Relaxed structures from a DFT study of Pt on Co's site at the basal ⟨a⟩ edge dislocation in Co (P63/mmc)

They can include metastable forms and reference structures, such as a clean host or a free molecule. Learned potentials proposed many of the starting structures, and made any amorphous part.

The defect in the dipole's cell (Co743Pt, net moment 1233.7 μB), relaxed in RPBE with the first 504 atoms held:
744
Lattice="39.1538 0 0 0.0682 24.4975 2.1788 0 0 8.7151" pbc="T T T"
Co 9.427 5.296 0.511
Co 12.111 5.293 0.528
Co 4.012 5.225 0.642
Co 6.728 5.303 0.561
Co 14.832 5.261 0.603
Co 19.924 0.987 0.742
Co 1.569 1.085 0.725
Co 17.309 1.12 0.718
Co 4.181 1.202 0.7
Co 14.694 1.227 0.691
Co 6.795 1.272 0.68
Co 9.428 1.291 0.673
Co 12.07 1.279 0.676
Co 25.227 4.828 0.71
Co 27.77 4.785 0.712
Co 30.311 4.782 0.713
Co 32.853 4.818 0.712
Co 22.678 4.904 0.705
Co 35.397 4.888 0.71
Co 20.113 5.01 0.694
Co 37.952 4.985 0.704
Co 1.378 5.101 0.686
Co 17.511 5.135 0.667
Co 27.724 0.73 0.791
Co 25.126 0.775 0.777
Co 22.529 0.862 0.76
Co 5.88 9.446 0.857
Co 10.704 9.447 0.927
Co 8.297 9.457 0.914
Co 13.114 9.45 0.887
Co 8.098 3.301 1.234
Co 10.758 3.294 1.22
Co 2.815 3.167 1.345
Co 16.056 3.208 1.316
Co 5.452 3.277 1.287
Co 13.414 3.287 1.257
Co 29.032 2.748 1.447
Co 23.881 2.838 1.432
Co 26.457 2.773 1.443
Co 31.605 2.765 1.446
Co 34.178 2.823 1.438
Co 21.295 2.939 1.408
Co 36.756 2.914 1.421
Co 0.197 3.033 1.391
Co 18.688 3.068 1.37
Co 26.546 6.84 1.409
Co 29.05 6.818 1.407
Co 31.555 6.834 1.409
Co 24.046 6.899 1.417
Co 34.058 6.886 1.416
Co 21.556 6.989 1.432
Co 36.555 6.968 1.428
Co 39.034 7.077 1.449
Co 24.162 10.996 1.392
Co 21.711 11.099 1.433
Co 21.816 15.221 1.413
Co 19.091 7.109 1.463
Co 2.326 7.209 1.496
Co 16.668 7.256 1.538
Co 19.27 11.233 1.478
Co 16.831 11.371 1.524
Co 19.377 15.364 1.459
Co 16.923 15.485 1.489
Co 7.018 15.61 1.521
Co 9.498 15.634 1.53
Co 11.977 15.621 1.527
Co 14.454 15.571 1.511
Co 4.726 7.351 1.606
Co 4.603 11.448 1.552
Co 7.053 11.51 1.598
Co 9.497 11.519 1.625
Co 11.937 11.513 1.614
Co 14.385 11.471 1.573
Co 7.105 7.394 1.748
Co 14.284 7.38 1.679
Co 9.499 7.357 1.81
Co 11.901 7.366 1.789
Co 8.084 5.301 2.708
Co 10.768 5.293 2.689
Co 13.466 5.29 2.739
Co 2.685 5.163 2.847
Co 16.184 5.202 2.819
Co 5.364 5.279 2.782
Co 24.104 8.946 2.848
Co 26.58 8.887 2.831
Co 24.179 13.047 2.793
Co 21.736 13.16 2.842
Co 21.909 17.282 2.842
Co 23.828 0.813 2.948
Co 21.228 0.921 2.93
Co 0.264 1.021 2.915
Co 2.875 1.147 2.892
Co 18.617 1.054 2.909
Co 5.487 1.244 2.867
Co 16.001 1.18 2.883
Co 8.109 1.286 2.854
Co 10.75 1.288 2.852
Co 13.384 1.26 2.861
Co 26.499 4.802 2.89
Co 29.041 4.779 2.891
Co 31.582 4.795 2.891
Co 34.124 4.849 2.89
Co 23.953 4.862 2.887
Co 36.673 4.933 2.886
Co 0.084 5.042 2.875
Co 21.398 4.954 2.88
Co 18.818 5.07 2.862
Co 21.639 9.041 2.872
Co 19.189 9.169 2.905
Co 2.234 9.27 2.934
Co 19.297 13.301 2.887
Co 16.854 13.429 2.932
Co 19.474 17.422 2.902
Co 17 17.535 2.927
Co 14.507 17.618 2.94
Co 6.996 17.656 2.944
Co 9.501 17.681 2.947
Co 12.005 17.668 2.946
Co 17.234 21.588 2.938
Co 4.356 21.657 2.92
Co 6.929 21.723 2.91
Co 12.077 21.736 2.91
Co 14.652 21.68 2.919
Co 9.502 21.751 2.907
Co 26.424 0.747 2.964
Co 16.754 9.315 2.956
Co 4.665 9.403 2.997
Co 14.325 9.43 3.032
Co 4.591 13.5 2.958
Co 14.402 13.522 2.971
Co 7.047 13.562 2.987
Co 9.499 13.581 2.998
Co 11.949 13.57 2.994
Co 22.46 21.324 3.022
Co 19.834 21.465 2.972
Co 9.501 9.449 3.107
Co 7.091 9.462 3.068
Co 11.908 9.45 3.091
Co 6.774 3.299 3.437
Co 9.428 3.297 3.399
Co 12.088 3.293 3.412
Co 1.503 3.099 3.549
Co 17.375 3.14 3.523
Co 4.133 3.23 3.496
Co 14.736 3.26 3.465
Co 25.169 2.801 3.617
Co 27.744 2.755 3.625
Co 30.319 2.752 3.626
Co 32.892 2.789 3.622
Co 22.59 2.884 3.6
Co 35.466 2.864 3.609
Co 19.995 3.001 3.57
Co 38.051 2.971 3.586
Co 27.798 6.824 3.586
Co 30.302 6.821 3.586
Co 22.799 6.94 3.602
Co 25.295 6.865 3.591
Co 32.807 6.855 3.591
Co 35.308 6.923 3.6
Co 20.319 7.046 3.622
Co 37.798 7.02 3.615
Co 1.109 7.141 3.646
Co 22.936 11.042 3.591
Co 25.389 10.961 3.555
Co 20.49 11.164 3.634
Co 23.031 15.149 3.56
Co 20.598 15.294 3.617
Co 15.861 19.616 3.647
Co 5.689 19.667 3.643
Co 8.231 19.712 3.642
Co 10.772 19.718 3.642
Co 13.314 19.685 3.644
Co 21.213 23.411 3.63
Co 18.601 23.545 3.607
Co 3.012 23.633 3.595
Co 5.606 23.722 3.579
Co 13.402 23.739 3.573
Co 15.998 23.662 3.589
Co 8.2 23.768 3.565
Co 10.802 23.773 3.561
Co 17.873 7.18 3.671
Co 3.531 7.281 3.721
Co 18.051 11.304 3.68
Co 3.38 11.396 3.708
Co 15.61 11.429 3.727
Co 18.152 15.428 3.654
Co 15.69 15.533 3.68
Co 5.779 15.585 3.692
Co 8.258 15.627 3.706
Co 10.738 15.632 3.709
Co 13.216 15.601 3.699
Co 23.664 19.266 3.73
Co 21.01 19.397 3.677
Co 18.421 19.517 3.656
Co 23.829 23.294 3.657
Co 15.473 7.331 3.782
Co 5.828 11.487 3.755
Co 8.277 11.519 3.794
Co 10.717 11.517 3.803
Co 13.16 11.499 3.775
Co 5.916 7.396 3.861
Co 13.095 7.382 3.925
Co 8.299 7.373 3.97
Co 10.701 7.354 3.988
Co 6.728 5.302 4.919
Co 9.427 5.296 4.868
Co 12.111 5.294 4.886
Co 14.694 1.227 5.049
Co 6.795 1.272 5.037
Co 9.428 1.291 5.031
Co 12.07 1.279 5.034
Co 1.378 5.101 5.043
Co 17.511 5.135 5.024
Co 4.011 5.226 4.999
Co 14.831 5.261 4.96
Co 25.342 8.911 5.017
Co 27.82 8.871 5.004
Co 22.87 8.989 5.038
Co 22.956 13.097 4.997
Co 20.517 13.23 5.044
Co 23.109 17.205 4.966
Co 27.724 0.73 5.149
Co 25.126 0.775 5.135
Co 22.529 0.862 5.118
Co 19.924 0.987 5.099
Co 1.569 1.085 5.083
Co 17.309 1.12 5.075
Co 4.181 1.202 5.058
Co 25.227 4.828 5.067
Co 27.77 4.785 5.07
Co 30.311 4.782 5.07
Co 32.853 4.818 5.07
Co 22.678 4.904 5.063
Co 35.397 4.888 5.068
Co 20.113 5.01 5.052
Co 37.952 4.985 5.061
Co 20.412 9.102 5.065
Co 1.014 9.201 5.09
Co 17.97 9.241 5.106
Co 3.45 9.34 5.14
Co 18.077 13.368 5.088
Co 15.628 13.481 5.131
Co 20.697 17.355 5.057
Co 18.241 17.482 5.096
Co 5.744 17.63 5.119
Co 13.257 17.647 5.123
Co 15.755 17.58 5.113
Co 8.248 17.673 5.125
Co 10.753 17.679 5.126
Co 18.531 21.53 5.132
Co 15.941 21.639 5.106
Co 5.642 21.695 5.093
Co 8.215 21.742 5.087
Co 10.789 21.749 5.087
Co 13.364 21.713 5.092
Co 5.88 9.446 5.214
Co 15.539 9.382 5.171
Co 13.114 9.45 5.245
Co 5.819 13.536 5.153
Co 8.274 13.576 5.174
Co 10.724 13.579 5.176
Co 13.175 13.552 5.164
Co 23.78 21.263 5.231
Co 21.144 21.395 5.174
Co 10.704 9.447 5.285
Co 8.297 9.457 5.272
Co 5.452 3.278 5.645
Co 8.099 3.301 5.591
Co 10.759 3.294 5.577
Co 13.414 3.287 5.615
Co 0.197 3.033 5.748
Co 18.688 3.068 5.727
Co 2.815 3.167 5.703
Co 16.056 3.208 5.674
Co 24.162 10.996 5.749
Co 6.902 23.75 5.75
Co 9.5 23.775 5.739
Co 12.103 23.761 5.744
Co 29.031 2.748 5.805
Co 23.881 2.838 5.789
Co 26.457 2.773 5.801
Co 31.605 2.765 5.803
Co 34.178 2.823 5.795
Co 21.295 2.939 5.766
Co 36.756 2.914 5.778
Co 26.546 6.84 5.767
Co 29.05 6.818 5.765
Co 31.555 6.834 5.767
Co 24.046 6.899 5.774
Co 34.058 6.886 5.774
Co 21.556 6.989 5.789
Co 36.555 6.968 5.786
Co 19.091 7.109 5.82
Co 39.034 7.077 5.806
Co 21.711 11.099 5.791
Co 19.27 11.233 5.835
Co 21.816 15.221 5.771
Co 19.377 15.364 5.816
Co 16.923 15.485 5.847
Co 19.71 19.459 5.843
Co 17.138 19.57 5.829
Co 6.96 19.694 5.821
Co 9.501 19.72 5.82
Co 12.043 19.706 5.822
Co 14.587 19.655 5.824
Co 22.522 23.348 5.822
Co 25.137 23.254 5.847
Co 19.906 23.478 5.797
Co 17.298 23.608 5.777
Co 4.309 23.683 5.766
Co 14.7 23.706 5.76
Co 2.326 7.209 5.854
Co 16.668 7.256 5.895
Co 4.603 11.448 5.91
Co 16.831 11.371 5.882
Co 14.385 11.471 5.93
Co 7.018 15.61 5.879
Co 9.498 15.634 5.888
Co 11.977 15.621 5.884
Co 14.454 15.571 5.869
Co 22.325 19.331 5.877
Co 4.726 7.352 5.964
Co 14.284 7.38 6.036
Co 7.053 11.51 5.956
Co 9.497 11.519 5.982
Co 11.937 11.513 5.972
Co 7.105 7.393 6.106
Co 11.901 7.366 6.147
Co 9.498 7.357 6.167
Co 10.768 5.293 7.047
Co 5.364 5.28 7.14
Co 8.084 5.301 7.065
Co 13.467 5.29 7.097
Co 2.875 1.147 7.249
Co 5.487 1.244 7.225
Co 16.001 1.18 7.24
Co 8.109 1.286 7.211
Co 10.75 1.288 7.21
Co 13.385 1.26 7.218
Co 26.499 4.802 7.247
Co 29.041 4.779 7.249
Co 31.582 4.795 7.249
Co 34.124 4.849 7.248
Co 23.953 4.862 7.244
Co 36.673 4.933 7.244
Co 0.084 5.042 7.233
Co 21.398 4.954 7.237
Co 18.818 5.07 7.22
Co 2.685 5.163 7.205
Co 16.184 5.202 7.176
Co 24.104 8.946 7.205
Co 26.58 8.887 7.188
Co 21.639 9.041 7.229
Co 24.179 13.047 7.151
Co 21.736 13.16 7.199
Co 19.297 13.3 7.245
Co 21.909 17.282 7.2
Co 26.424 0.747 7.322
Co 23.828 0.813 7.305
Co 21.228 0.921 7.288
Co 0.264 1.021 7.273
Co 18.617 1.054 7.266
Co 19.189 9.169 7.262
Co 2.234 9.27 7.291
Co 16.754 9.314 7.314
Co 16.854 13.429 7.289
Co 4.591 13.5 7.315
Co 14.402 13.522 7.328
Co 7.047 13.562 7.345
Co 19.474 17.422 7.259
Co 17.001 17.535 7.285
Co 14.507 17.618 7.297
Co 6.996 17.656 7.302
Co 9.501 17.681 7.305
Co 12.005 17.668 7.304
Co 19.834 21.465 7.33
Co 17.234 21.588 7.296
Co 4.356 21.658 7.278
Co 6.929 21.723 7.268
Co 12.077 21.736 7.267
Co 14.652 21.68 7.276
Co 9.502 21.751 7.265
Co 4.665 9.403 7.354
Co 14.325 9.43 7.389
Co 7.091 9.461 7.426
Co 11.908 9.45 7.449
Co 9.499 13.581 7.356
Co 11.949 13.57 7.351
Co 22.461 21.324 7.38
Co 9.501 9.449 7.464
Co 6.773 3.299 7.794
Co 9.428 3.296 7.756
Co 12.088 3.293 7.769
Co 14.736 3.26 7.823
Co 19.995 3.001 7.927
Co 38.051 2.971 7.944
Co 1.503 3.099 7.906
Co 17.375 3.14 7.881
Co 4.133 3.23 7.853
Co 27.798 6.824 7.944
Co 30.302 6.821 7.944
Co 25.295 6.865 7.948
Co 32.807 6.855 7.948
Co 22.936 11.042 7.948
Co 25.389 10.961 7.912
Co 23.031 15.149 7.917
Co 5.605 23.722 7.937
Co 13.402 23.739 7.93
Co 15.998 23.662 7.947
Co 8.2 23.768 7.922
Co 10.802 23.773 7.919
Co 25.169 2.801 7.975
Co 27.744 2.755 7.982
Co 30.319 2.752 7.983
Co 32.892 2.789 7.979
Co 22.59 2.884 7.958
Co 35.466 2.864 7.967
Co 22.799 6.94 7.959
Co 35.308 6.923 7.958
Co 20.319 7.046 7.98
Co 37.798 7.02 7.973
Co 1.109 7.141 8.003
Co 17.873 7.18 8.028
Co 20.49 11.164 7.992
Co 18.051 11.304 8.037
Co 20.598 15.294 7.975
Co 18.152 15.428 8.011
Co 15.69 15.532 8.037
Co 5.779 15.585 8.049
Co 21.01 19.397 8.035
Co 18.421 19.517 8.013
Co 15.861 19.616 8.005
Co 5.689 19.667 8
Co 8.231 19.712 7.999
Co 10.772 19.718 8
Co 13.314 19.685 8.001
Co 23.829 23.294 8.014
Co 21.214 23.411 7.987
Co 18.601 23.545 7.965
Co 3.012 23.633 7.953
Co 3.531 7.281 8.078
Co 15.473 7.33 8.139
Co 3.38 11.396 8.066
Co 15.61 11.429 8.085
Co 5.828 11.487 8.112
Co 13.16 11.5 8.132
Co 8.258 15.627 8.063
Co 10.738 15.632 8.067
Co 13.216 15.601 8.056
Co 23.664 19.265 8.088
Co 5.916 7.397 8.218
Co 8.276 11.519 8.152
Co 10.717 11.517 8.16
Co 8.298 7.372 8.327
Co 10.701 7.354 8.346
Co 13.095 7.382 8.282
Co 23.109 17.205 9.323
Co 25.342 8.911 9.374
Co 27.82 8.871 9.362
Co 22.87 8.989 9.395
Co 20.412 9.102 9.423
Co 1.014 9.201 9.448
Co 22.956 13.097 9.354
Co 20.517 13.23 9.401
Co 18.077 13.368 9.446
Co 20.697 17.355 9.415
Co 5.642 21.695 9.45
Co 8.215 21.742 9.444
Co 10.789 21.749 9.444
Co 13.364 21.713 9.449
Co 17.97 9.241 9.464
Co 3.45 9.34 9.498
Co 15.539 9.382 9.529
Co 5.819 13.536 9.511
Co 15.628 13.481 9.489
Co 8.274 13.576 9.531
Co 10.724 13.579 9.534
Co 13.175 13.551 9.521
Co 18.241 17.482 9.453
Co 5.744 17.63 9.477
Co 13.257 17.647 9.48
Co 15.755 17.58 9.471
Co 8.248 17.673 9.482
Co 10.753 17.679 9.484
Co 21.144 21.395 9.532
Co 18.531 21.53 9.49
Co 15.941 21.639 9.463
Co 23.78 21.263 9.588
Co 17.298 23.608 10.134
Co 4.309 23.683 10.124
Co 6.902 23.75 10.108
Co 14.7 23.706 10.117
Co 9.5 23.776 10.097
Co 12.103 23.761 10.102
Co 22.325 19.33 10.234
Co 19.71 19.459 10.2
Co 17.138 19.57 10.187
Co 6.96 19.694 10.178
Co 9.501 19.72 10.178
Co 12.043 19.706 10.179
Co 14.587 19.655 10.181
Co 22.522 23.348 10.18
Co 25.137 23.254 10.204
Co 19.906 23.478 10.154
Co 38.119 0.961 0.745
Co 30.325 0.73 0.792
Co 32.923 0.764 0.779
Co 35.519 0.847 0.763
Co 24.243 15.087 1.343
Co 26.614 10.936 1.366
Co 29.064 10.914 1.358
Co 31.516 10.924 1.364
Co 33.973 10.976 1.388
Co 36.428 11.069 1.426
Co 36.348 15.181 1.402
Co 38.781 15.329 1.45
Co 38.874 11.196 1.465
Co 2.16 11.332 1.507
Co 2.079 15.453 1.481
Co 4.543 15.548 1.503
Co 29.023 17.148 2.547
Co 26.649 17.125 2.584
Co 31.354 17.06 2.599
Co 26.625 12.989 2.749
Co 29.063 12.972 2.731
Co 24.288 17.136 2.714
Pt 33.824 17.2 2.725
Co 29.058 8.863 2.824
Co 31.539 8.878 2.831
Co 34.018 8.931 2.847
Co 31.506 12.981 2.75
Co 33.964 13.018 2.792
Co 36.411 13.131 2.836
Co 36.323 17.241 2.836
Co 36.818 0.901 2.934
Co 36.489 9.017 2.867
Co 38.946 9.133 2.894
Co 38.852 13.262 2.876
Co 2.141 13.394 2.917
Co 38.712 17.391 2.895
Co 2.015 17.506 2.92
Co 4.499 17.596 2.935
Co 1.78 21.559 2.938
Co 29.025 0.722 2.972
Co 31.625 0.742 2.965
Co 34.22 0.798 2.951
Co 35.732 21.332 3.009
Co 38.341 21.441 2.969
Co 25.101 21.222 3.082
Co 27.755 21.203 3.129
Co 30.425 21.19 3.127
Co 33.064 21.24 3.086
Co 27.86 15.046 3.438
Co 30.261 15.024 3.445
Co 27.839 10.92 3.539
Co 30.289 10.916 3.538
Co 32.682 15.016 3.49
Co 25.453 15.052 3.486
Co 32.743 10.945 3.553
Co 35.201 11.018 3.585
Co 37.652 11.131 3.625
Co 35.138 15.112 3.561
Co 37.569 15.256 3.611
Co 0.854 15.393 3.646
Co 3.148 19.591 3.646
Co 36.968 23.397 3.636
Co 0.416 23.515 3.613
Co 0.941 11.264 3.665
Co 3.31 15.505 3.672
Co 37.17 19.378 3.676
Co 0.594 19.489 3.654
Co 26.449 23.227 3.675
Co 29.089 23.205 3.679
Co 31.721 23.228 3.675
Co 34.352 23.286 3.657
Co 26.39 19.207 3.813
Co 29.092 19.203 3.841
Co 31.813 19.167 3.79
Co 34.555 19.363 3.757
Co 27.853 17.138 4.735
Co 30.241 17.127 4.748
Co 25.477 17.112 4.819
Co 25.402 13.01 4.949
Co 27.846 12.979 4.915
Co 30.284 12.965 4.918
Co 32.603 17.05 4.905
Co 30.298 8.866 5.005
Co 32.779 8.899 5.017
Co 35.254 8.968 5.035
Co 32.733 12.995 4.952
Co 35.186 13.072 4.993
Co 37.629 13.195 5.037
Co 35.049 17.213 4.984
Co 37.472 17.327 5.048
Co 30.325 0.727 5.147
Co 32.924 0.766 5.137
Co 35.519 0.845 5.122
Co 38.118 0.959 5.103
Co 37.719 9.072 5.058
Co 0.917 13.331 5.076
Co 3.365 13.451 5.117
Co 0.771 17.451 5.089
Co 3.251 17.554 5.108
Co 0.483 21.501 5.132
Co 3.069 21.612 5.107
Co 34.392 21.271 5.248
Co 37.03 21.376 5.169
Co 26.425 21.208 5.289
Co 29.084 21.201 5.31
Co 31.75 21.186 5.28
Co 26.659 15.044 5.637
Co 29.062 15.043 5.613
Co 31.468 15.015 5.647
Co 26.614 10.935 5.723
Co 29.063 10.913 5.716
Co 31.515 10.925 5.723
Co 33.973 10.977 5.746
Co 24.242 15.087 5.701
Co 33.908 15.061 5.703
Co 36.427 11.07 5.783
Co 38.874 11.197 5.823
Co 36.338 15.199 5.757
Co 38.779 15.331 5.808
Co 2.077 15.453 5.839
Co 38.46 19.432 5.842
Co 1.872 19.542 5.828
Co 4.419 19.633 5.823
Co 33.03 23.246 5.844
Co 35.66 23.335 5.824
Co 38.268 23.45 5.804
Co 1.716 23.576 5.783
Co 2.16 11.332 5.865
Co 4.543 15.548 5.861
Co 33.152 19.197 5.945
Co 35.856 19.322 5.884
Co 27.768 23.213 5.857
Co 30.411 23.207 5.855
Co 25.026 19.219 5.952
Co 27.74 19.206 6.014
Co 30.432 19.199 5.998
Co 26.667 17.124 6.941
Co 29.059 17.14 6.908
Co 31.45 17.116 6.969
Co 26.627 12.989 7.107
Co 29.066 12.975 7.09
Co 31.51 12.974 7.113
Co 24.294 17.137 7.07
Co 33.85 17.104 7.078
Co 29.058 8.863 7.182
Co 31.538 8.877 7.189
Co 34.018 8.929 7.204
Co 36.489 9.016 7.224
Co 33.958 13.022 7.151
Co 36.41 13.129 7.19
Co 38.851 13.266 7.235
Co 36.26 17.257 7.179
Co 38.692 17.391 7.249
Co 29.023 0.727 7.328
Co 31.624 0.741 7.321
Co 34.221 0.8 7.306
Co 36.819 0.901 7.29
Co 38.946 9.133 7.251
Co 2.14 13.395 7.275
Co 2.008 17.506 7.277
Co 4.497 17.596 7.292
Co 38.336 21.436 7.328
Co 1.778 21.559 7.296
Co 25.101 21.223 7.439
Co 33.069 21.209 7.44
Co 35.716 21.31 7.381
Co 27.752 21.205 7.485
Co 30.408 21.203 7.476
Co 27.864 15.048 7.797
Co 30.269 15.037 7.798
Co 32.686 15.047 7.842
Co 25.455 15.053 7.843
Co 27.839 10.922 7.897
Co 30.288 10.915 7.896
Co 32.744 10.943 7.911
Co 35.201 11.018 7.942
Co 35.125 15.112 7.898
Co 37.651 11.131 7.981
Co 0.94 11.265 8.022
Co 37.557 15.262 7.964
Co 0.849 15.395 8.003
Co 3.308 15.505 8.029
Co 37.16 19.369 8.036
Co 0.591 19.487 8.012
Co 3.147 19.59 8.004
Co 26.449 23.228 8.032
Co 29.088 23.209 8.039
Co 31.725 23.224 8.029
Co 34.344 23.282 8.008
Co 36.962 23.387 7.992
Co 0.415 23.513 7.971
Co 34.508 19.244 8.075
Co 26.387 19.206 8.168
Co 29.075 19.205 8.198
Co 31.754 19.213 8.152
Co 27.859 17.141 9.09
Co 30.254 17.124 9.098
Co 25.479 17.112 9.173
Co 32.646 17.141 9.164
Co 25.403 13.01 9.306
Co 27.846 12.982 9.272
Co 30.285 12.97 9.275
Co 32.735 12.993 9.306
Co 35.188 13.069 9.349
Co 35.084 17.156 9.258
Co 30.298 8.866 9.363
Co 32.778 8.898 9.374
Co 35.255 8.969 9.392
Co 37.719 9.072 9.415
Co 37.632 13.193 9.391
Co 0.918 13.332 9.433
Co 37.48 17.325 9.401
Co 0.773 17.451 9.445
Co 3.365 13.452 9.474
Co 3.252 17.554 9.464
Co 37.031 21.368 9.529
Co 0.483 21.499 9.489
Co 3.069 21.612 9.464
Co 26.424 21.208 9.645
Co 31.721 21.226 9.637
Co 34.409 21.267 9.58
Co 29.082 21.204 9.67
Co 26.662 15.045 9.993
Co 29.07 15.047 9.971
Co 31.479 15.025 9.984
Co 33.908 15.05 10.032
Co 1.715 23.575 10.14
Co 33.118 19.326 10.245
Co 35.843 19.299 10.23
Co 38.457 19.429 10.199
Co 1.872 19.541 10.185
Co 4.419 19.633 10.18
Co 27.765 23.214 10.215
Co 30.402 23.219 10.22
Co 33.039 23.248 10.201
Co 35.658 23.341 10.178
Co 38.265 23.449 10.159
Co 25.026 19.218 10.31
Co 27.735 19.208 10.372
Co 30.416 19.198 10.366
